r2SCAN predicts that a Nb-on-Zr substitution (Nb_{Zr}) (site 1 of 2) in Zr₄ZnGaC₂ (space group P6̄m2) (substitution level 1/16) has a DOS within ~0.4 eV of E_F of 0.503 states/eV per atom.

AM05 predicts that a neutral Nb interstitial in Nb3SnS6 (space group P6322) (40-atom cell) has a DOS within ~0.4 eV of E_F of 0.314 states/eV per atom.

r2SCAN predicts that a Ru-on-vanadium substitution (Ru_{V}) in layered perovskite Sr₂VO₄ (substitution level 1/5) (remark: doubtful) has a DOS within ~0.4 eV of E_F of 0.218 states/eV per atom, a spin polarisation in the vicinity of the Fermi level of 93.29 %, a total magnetic moment per cell of 2 μ_B and a maximum local spin moment of 0.631 μ_B.

PBEsol predicts that VWTi2C4 (space group C2/m) has a DOS within ~0.4 eV of E_F of 0.371 states/eV per atom.

HSE06 predicts that ordered SrPbSi₀.₂₅Ge₀.₇₅ (space group Pm) has a DOS within ~0.4 eV of E_F of 0.393 states/eV per atom.

r2SCAN predicts that NbWTi₂C₄ (space group R3̄m) has a DOS within ~0.4 eV of E_F of 0.329 states/eV per atom.

r²SCAN+SOC predicts that Ta₄AlS₈ (space group I4̄m2) has a DOS within ~0.4 eV of E_F of 0.391 states/eV per atom.

r2SCAN gives Hf₄IrPd (space group P4/mcc) a DOS within ~0.4 eV of E_F of 1.012 states/eV per atom.

BEEF-vdW predicts that Na substituting for V (7-fold site) in V5S4 (space group I4/m) (1 in 15) (remark: doubtful: the average over energy may be far from the value at the Fermi level itself, and can even change the other way) has a DOS within ~0.4 eV of E_F of 0.647 states/eV per atom.

r²SCAN+SOC predicts that neutral antisite Ta on the Al sublattice (Ta_{Al}) (site 1 of 2) in TaPt₁₂Al₃ (space group P4/mmm) (32-atom host supercell) has a DOS within ~0.4 eV of E_F of 0.351 states/eV per atom.

r2SCAN gives Si substituting for Ge in TiVGe (space group P4/nmm) (1 in 8) a DOS within ~0.4 eV of E_F of 0.566 states/eV per atom.

r2SCAN gives a Li-on-Cu substitution (Li_{Cu}) in Pt₄Cu₂Al₉ (space group P1̄) (substitution level 1/4) a DOS within ~0.4 eV of E_F of 0.212 states/eV per atom.

v2-sregTM predicts that LaCuCoP₂ (space group I4̄m2) has a DOS within ~0.4 eV of E_F of 0.600 states/eV per atom.

PBEsol predicts that ordered Ta₀.₅Nb₀.₅Mo₆ (space group R3̄) has a DOS within ~0.4 eV of E_F of 0.563 states/eV per atom, an arithmetic mean of the Voigt and Reuss shear moduli of 119.0 GPa, a VRH Young's modulus of 311.2 GPa, an elastic stiffness coefficient c11 of 420.4 GPa, an elastic stiffness coefficient c12 of 183.8 GPa and an elastic stiffness coefficient c13 of 202.5 GPa.

PBEsol predicts that neutral antisite Ca on the Tl sublattice (Ca_{Tl}) in inverse perovskite Ca₃TlN (40-atom host supercell) (remark: doubtful) has a DOS within ~0.4 eV of E_F of 0.629 states/eV per atom.

HISS predicts that a Sn-on-Ga substitution (Sn_{Ga}) in Y₅Ir₂Ga (space group Fmmm) (substitution level 1/4) has a DOS within ~0.4 eV of E_F of 0.732 states/eV per atom.

PBEsol predicts that neutral O at an interstitial site (Oᵢ) in La₆RhZn₂ (space group P6̄2m) (27-atom host supercell) has a DOS within ~0.4 eV of E_F of 1.122 states/eV per atom.

r²SCAN-L predicts that a neutral Sr interstitial in SrCa8Pd6 (space group R-3) (30-atom cell) has a DOS within ~0.4 eV of E_F of 0.457 states/eV per atom.

r2SCAN gives Nb₅AsTe₂ (space group Cm) (closely spaced dopants) a DOS within ~0.4 eV of E_F of 0.690 states/eV per atom and a binding energy E_b of the defect pair (negative for attraction) of -0.147 eV.

PBEsol predicts that Co₂Cu₃Al₂ (space group C2/m) has a DOS within ~0.4 eV of E_F of 0.710 states/eV per atom.

HSE06 gives a neutral missing Ba atom (v_{Ba}) in BaY₃Ru (space group P6₃/mmc) (30-atom host supercell) a DOS within ~0.4 eV of E_F of 0.818 states/eV per atom.

vdW-DF2 gives Zn substituting for In in In2CuMnS4 (space group I-42m) (1 in 8) (remark: doubtful: the cells may differ in a second way, such as a distortion that only some of them made, so their differences needn't come from the stated change) a DOS within ~0.4 eV of E_F of 0.269 states/eV per atom, a spin polarisation in the vicinity of the Fermi level of -48.00 % and a total magnetic moment per cell of 18.64 μ_B.

r2SCAN gives neutral H at an interstitial site (Hᵢ) in RuRh₂ (space group P3̄m1) (27-atom host supercell) a DOS within ~0.4 eV of E_F of 1.039 states/eV per atom.

r2SCAN predicts that FeRh₂Pt (space group P4/mmm) has a DOS within ~0.4 eV of E_F of 0.722 states/eV per atom, a spin polarisation in the vicinity of the Fermi level of 7.83 % and a maximum local spin moment of 3.449 μ_B.

r2SCAN predicts that In₄Ga₃As₂Sb₅ (space group P1) has a DOS within ~0.4 eV of E_F of 0.503 states/eV per atom.

r2SCAN predicts that Ti₂NbSn (space group P4₂/mmc) has a DOS within ~0.4 eV of E_F of 1.317 states/eV per atom.

r²SCAN+SOC predicts that a neutral He interstitial in Ta3Nb2Au (space group P4/mmm) (24-atom cell) has a DOS within ~0.4 eV of E_F of 0.818 states/eV per atom.

optB86b-vdW predicts that a neutral missing Ru atom (v_{Ru}) in ScRu₂P₂ (space group I4/mmm) (25-atom host supercell) has a DOS within ~0.4 eV of E_F of 0.436 states/eV per atom.

vdW-DF-C09 gives a neutral missing Mn atom (v_{Mn}) in Sc₂Mn₃Al (space group R3̄m) (24-atom host supercell) a DOS within ~0.4 eV of E_F of 1.080 states/eV per atom.

PBEsol gives Mg substituting for Nb (5-fold site) in gamma-Nb4N3 (space group I4/mmm) (25% Mg) a DOS within ~0.4 eV of E_F of 0.346 states/eV per atom.

HSE03 gives a neutral missing Mg atom (v_{Mg}) (site 4 of 5) in Mg₁₅Si (space group P6̄m2) (48-atom host supercell) a DOS within ~0.4 eV of E_F of 0.361 states/eV per atom.

TM gives ZrMoCN (space group P3) a DOS within ~0.4 eV of E_F of 0.464 states/eV per atom.